[r2SCAN] NiIr8 in I4/mmm, (110)-plane biaxial strain: +2%: (110) out-of-plane strain = -1.756 %
[GW (G₀W₀@PBEsol)] CCl2F3I in Cmce: theoretical lowest direct band-gap energy E_dir = 4.698 eV